Ga3O3N (space group Pm) by DFT (r2SCAN) => hole mass (along b) 2.2 m_e, hole mass (at 4° from c) 13 m_e
α-Ta3P by DFT (r2SCAN) => mean interband ε2 from 800 to 2500 nm 48
Sr4Ru3O10 (space group Cmce) by DFT (r2SCAN) => reflectance (450 nm) 21 %, reflectance (550 nm) 15 %, reflectance (633 nm) 17 %, reflectance (650 nm) 17 %
Th2BeC2 (space group I4/mmm) by DFT (r2SCAN) => nearest neighbours (Be–C) 1.75 Å, nearest neighbours (Th–C) 2.42 Å
Ti3TeS8 (space group R-3m) by r2SCAN+rVV10 => mean Bader charge (Ti) 1.87 e, mean Bader charge (Te) 1.39 e, mean Bader charge (S) -0.87 e
Y4CO3 (space group P2/c) by DFT (r2SCAN) => formation energy -2.56 eV/atom
ZrCrSi2 (space group Pbam) by DFT (r2SCAN) => states at the Fermi level 0.43 per eV per atom
Ba2GaTaO6 (space group Fm-3m) by r2SCAN+SOC => valence spin splitting 0.00 meV, valence spin splitting coefficient α 0.00 eV Å, conduction split off energy 0.34 eV, conduction spin splitting 0.00 meV, conduction spin splitting coefficient α 0.00 eV Å
Hf4CuGe4 (space group C2/m) by DFT (r2SCAN) => volume 17.4 Å³/atom
Sr2Zn(BO3)2 (space group C2/m) by DFT (r2SCAN) => elastic constant (C44) 23.8 GPa, elastic constant (C55) 34.0 GPa, elastic constant (C66) 72.7 GPa, elastic constant (C15) -0.3 GPa, elastic constant (C25) 0.2 GPa, elastic constant (C35) 0.0 GPa
ordered Hf0.75Zr0.25Se2 (space group R-3m) by hybrid DFT (HSE06) => calculated least direct gap 0.97 eV, calculated band gap with spin-orbit coupling 0.77 eV, calculated least direct gap with spin-orbit coupling 0.77 eV
ordered Cs0.25Rb0.75Cl (space group Pm-3m) by hybrid DFT (HSE06) => calculated band gap 6.09 eV